{"compound": "c-silicon", "system": "Mo at a substitutional site, global-minimum configuration found for each charge state", "method": "HSE06", "remark": "a charge isn't stable at this strain", "transition level above the valence band top at -2% biaxial strain in the (001) plane in the most favourable orientation (0/-1) [eV]": 0.921, "transition level above the valence band top at +2% biaxial strain in the (001) plane in the most favourable orientation (0/-1) [eV]": 0.912, "transition level above the valence band top at +1% strain under uniaxial stress along [110] in the most favourable orientation (0/-1) [eV]": 1.056}